First-principles data

DFT-r2SCAN run on RbBa2PaO5 (space group Immm) finished: number of electrons in occupied 5f states per Pa atom = 1.6, occupied Pa 5f band centre relative to the VBM = -1.47 eV, number of electrons in occupied 2p states per O atom = 5.0, occupied O 2p band centre relative to the VBM = -1.59 eV